- Ba4CeIr2O12 in R-3m: r2SCAN meta-GGA (remark: with a gain too small to trust) deviation from collinearity of the nearest mutually rotated spins in the spin spiral 76 degrees